Computed values

With MACE-MPA-0 (machine-learned potential), we obtain for Ge2AlTaO6 in #166 a volume of 12.3 Å³/atom.
With MACE-MPA-0 (machine-learned potential), we obtain for CuCoZnGa in #216 a volume of 12.4 Å³/atom.
With PBEsol, we obtain for CdHgZn2S4 in #8 (+0.75% uniaxial deformation along [010]) (remark: without LO-TO splitting) a highest zone-center phonon frequency of 316 cm-1.
Calculations on HfAuCu4 in #216 ((001) biaxial strain, ε = -1%) with PBEsol yield a density of states within about 0.2 eV of the Fermi level of 0.525 states/eV per atom, an energy relative to the unstrained cell of 2.471 meV/atom and a mean in-plane stress, positive in tension of -3.004 GPa.
With TASK, we obtain for Ag2HgGeS2TeSe in #1 (fixed Ag2HgSnS2TeSe cell) a calculated smallest direct gap of 0.555 eV.
With PBEsol, we obtain for AlGaS2Se in Cm (remark: doubtful: it relaxed to a cell whose proportions differ from the given one's by over 8%) a volume of 22.2 Å³/atom.
Calculations on Al3GaP2As2 in #25 with PET-OMAD-S (machine-learned potential) yield an elastic Debye temperature of 399.3 K.
Calculations on NiBi2 in #12 with HSE06 yield a volume of 23.5 Å³/atom.
Calculations on VMoIrRh in #47 with r2SCAN+SOC yield a volume of 14.1 Å³/atom.
Calculations on BeZnSe2 in #115 (-2% uniaxial deformation along [001]) with PBEsol yield an energy relative to the unstrained cell of 1.835 meV/atom and a uniaxial stress, positive in tension of -1.365 GPa.
Calculations on AuAg4 in Immm with HISS yield a volume of 17.6 Å³/atom.
With SevenNet-0 (machine-learned potential), we obtain for LaHSe2 in #11 (remark: doubtful: the cell is unstable against strain in DFT) a bulk modulus of 26 GPa.
With MACE-MPA-0 (machine-learned potential), we obtain for L12 Ni3Fe in Pm-3m (remark: without LO-TO splitting) a highest zone-center phonon frequency of 268 cm-1.
With PBEsol, we obtain for Cs2S2O5 in #1 a bulk modulus of 14 GPa.
Calculations on Al3PAsSb in Cm with DD-RSH-CAM yield a calculated band gap of 1.49 eV.
Calculations on CoNi3 in #166 ((0001) biaxial strain, ε = +1.6%) with PBEsol (remark: without LO-TO splitting) yield a highest zone-center phonon frequency of 308 cm-1.
With PET-OMat-S (machine-learned potential), we obtain for SrAg2GeS4 in #23 (remark: without LO-TO splitting) a highest zone-center phonon frequency of 363 cm-1.
Calculations on AgGeSb in #198 with PBEsol yield a volume of 22.2 Å³/atom.
With vdW-DF3-opt1, we obtain for chalcopyrite CdGeAs2 in #122 a formation energy of -0.04 eV/atom. As measured, it has a formation enthalpy of -64.8 kJ/mol.
With PBEsol, we obtain for CaCu2 in #74 a longitudinal speed of sound in a polycrystal of 4.509 km/s, a transverse speed of sound in a polycrystal of 2.357 km/s and an elastic Debye temperature of 301.1 K.
Calculations on HfO2 in P42/nmc (+1.2% biaxial strain in the (100) plane) with HISS yield a calculated band gap of 7.10 eV. In the lab, unstrained HfO2 (monoclinic, P21/c) shows a band gap of 5.8 eV.
With BLYP, we obtain for Cu6Si2N in Fm-3m (remark: doubtful) a density of states within about 0.2 eV of the Fermi level of 0.390 states/eV per atom.
With LDA, we obtain for Bi4SeTe5 in #166 a volume of 32.1 Å³/atom.
With PBEsol, we obtain for TlGa3Al2Sb6 in #156 a bulk modulus of 49 GPa.
With HSEsol, we obtain for TiN in #194 (initialized in the wurtzite phase) a density of states within about 0.2 eV of the Fermi level of 0.387 states/eV per atom and a mean Fermi velocity of 6.065 10⁵ m/s.
With HSE12, we obtain for ZrRuSn in #189 (fixed ZrRuAl cell) a calculated band gap of 0.00 eV.
Calculations on K2ZnO2 in I4/mmm with PBEsol yield a bulk modulus of 33 GPa.
Calculations on ZrSnTi2Te8 in #12 with rVV10 yield a density of states within about 0.4 eV of the Fermi level of 0.547 states/eV per atom, a shear modulus (Hill average) of 13.49 GPa, a Young's modulus (Hill average) of 35.48 GPa, a highest zone-centre vibration of the computed cell of 218.3 cm⁻¹ and a Poisson's ratio (Hill average) of 0.315.
Calculations on Zn3SSe2 in I-4m2 with PBEsol+D3(BJ) yield a volume of 20.6 Å³/atom.
With r2SCAN, we obtain for BaSrNF in #160 a calculated band gap of 2.24 eV.
With HSEsol, we obtain for ZrAuZn in #194 a density of states within about 0.2 eV of the Fermi level of 0.421 states/eV per atom.
Calculations on WN2 in #187 ((10-10) biaxial strain, ε = +1.2%) with N12-SX yield a calculated smallest direct gap of 2.013 eV.